Simulation summary

According to G0W0@ωB97X-D3(BJ)//ωB97X-D3(BJ), gaseous In(vinyl)3 (name: trivinylindium) (remark: not checked against measurements) has an ionization energy of occupied level 2, counted from the highest, degenerate levels grouped of 10.0 eV, an ionization energy of occupied level 3, counted from the highest, degenerate levels grouped of 10.4 eV, an ionization energy of occupied level 4, counted from the highest, degenerate levels grouped of 12.4 eV, an ionization energy of occupied level 5, counted from the highest, degenerate levels grouped of 13.7 eV, an ionization energy of occupied level 6, counted from the highest, degenerate levels grouped of 14.2 eV and an ionization energy of occupied level 7, counted from the highest, degenerate levels grouped of 15.4 eV.
At the HSE06 level, interstitial H near the interface of HfO2 on Ge(001) (0.2 Å into the Ge from interface 1, the upper (001) face of Ge against HfO2, bonded to 1 O at charge +1, bonded to 1 O at charge -1) (remark: one site in one model; one charge is only metastable; includes a wider rearrangement of the stack; the H stays a proton, with its electrons on the stack's own atoms; this method missed its lab check; includes rebonding) shows a mass-weighted atomic displacement on charge capture or emission, ΔQ (+1/-1) of 25.2 amu^½ Å.
At the ωB97X-D3(BJ) level, the reactant complex of the gas-phase protolysis WHCp2I + HI → WCp2I2 + H2 (singlet) shows an interatomic distance for the H-H bond made in the reaction of 1.63 angstrom and a MBO(H–H) for the bond made in the reaction of 0.05.
According to harmonic transition-state theory on optB88-vdW//rev-vdW-DF2, splitting of chemisorbed CH3CCHC into adsorbed CH2CCHC and a hydrogen adatom on Al-terminated Ni2Al3(10-11) (remark: the same calculation in rev-vdW-DF2 missed its lab check on barriers) has a log10 k_fwd (s⁻¹) at 200 °C of 2.6, a log10 k_fwd (s⁻¹) at 300 °C of 4.3, a log10 k_fwd (s⁻¹) at 400 °C of 5.5 and a log10 k_b (s⁻¹ per site, unit coverages) at 300 °C of 5.1.
At the r²SCAN+rVV10 level, a Mg interstitial defect (Mg(i)) in Bi3SbTe6 [R-3m] (atomically ordered alloy) shows a Bader charge on Mg for defect charge state q = +2 of 1.62 e.
At the r2SCAN level, a Ga atom (neighbours O at 1.85, 1.85 and 1.89 Å; H at 1.55 Å; nearest metal Ga at 3.00 Å; 1.55 Å from the defect) at interstitial H (charge -1; as H on metal; nearest metals Ga at 1.5 Å, In at 2.7 Å, Ga at 2.8 Å, Ga at 3.5 Å and Ga at 3.6 Å) in non-crystalline In-Ga oxide of metal composition In:Ga = 1:2 (remark: not checked against measurements; a learned potential made the glass; usually not the lowest form at this charge; includes a lasting rearrangement of the glass; without the cell's charged background, about 0.2 eV higher per unit of positive charge; with the core hole its sign may differ) shows a Ga 1s BE shift (initial state only) vs. mean Ga BE of the defect-free film of -0.39 eV and a change in the atom's initial-state Ga 1s binding energy on introducing the defect of -0.12 eV.
According to HSE06 ΔSCF on r²SCAN+rVV10 geometries, a Si atom (bonded to 3 H and N) of intact adsorbed SiH3(NMe2) on a-HfO2 (6.7 OH/nm²) (surface concentration Γ = 0.84 nm⁻²) (remark: its lab check passed, but had no case like this; one small patch, and a learned potential made the glass) has a Si 2p3/2 core-level binding energy (CLBE, from the surface's pre-adsorption vacuum level, aligned to one measured peak) of 105.98 eV.
At the G0W0@ωB97X-D3(BJ)//ωB97X-D3(BJ) level, gaseous TaCl3(OiPr)2 (name: trichlorodiisopropoxotantalum) (remark: not checked against measurements) shows an ionization energy of occupied level 19, counted from the highest, degenerate levels grouped of 16.1 eV, an ionization energy of occupied level 20, counted from the highest, degenerate levels grouped of 17.2 eV, an ionization energy of occupied level 21, counted from the highest, degenerate levels grouped of 20.0 eV, an ionization energy of occupied level 22, counted from the highest, degenerate levels grouped of 23.0 eV, an ionization energy of occupied level 23, counted from the highest, degenerate levels grouped of 23.7 eV and an ionization energy of occupied level 24, counted from the highest, degenerate levels grouped of 24.3 eV.